{"formula": "interstitial H near the orthorhombic HfO₂(100)/amorphous SiO₂ interface", "case": "site in a-SiO₂ at 1.8 Å from interface no. 1, bound to 1 O in the +1 state and to 1 Si in the -1 state", "xc": "HISS", "remark": "one site in one model; a metastable level in HSE06; the H stays a proton, with its electrons on the stack's own atoms; the same calculation in HSE06 missed its lab check", "E(+1/0) − E_v, orthorhombic HfO₂ [eV]": 5.81, "E(0/-1) − E_v, orthorhombic HfO₂ [eV]": 2.93}
{"formula": "an O vacancy near the interface of orthorhombic HfO2(100) on amorphous Al2O3", "case": "4.6 Å into the orthorhombic HfO2 from interface 2, at a site bonded to 3 Hf", "xc": "HISS", "remark": "one site in one model; the same calculation in HSE06 missed its lab check", "E(+2/+1) − E_v, orthorhombic HfO₂ [eV]": 4.21, "E(+1/0) − E_v, orthorhombic HfO₂ [eV]": 4.76, "E(0/-2) − E_v, orthorhombic HfO₂ [eV]": 6.08}